crystal; symmetry; functional; result
MgIn2Se4; R-3m; HSE06 hybrid DFT; calculated minimum direct band gap 1.28 eV
CaBeCl4; I41/a; PBE0; "calculated minimum direct band gap 7.70 eV; ρ_calc 2.45 g/cm3"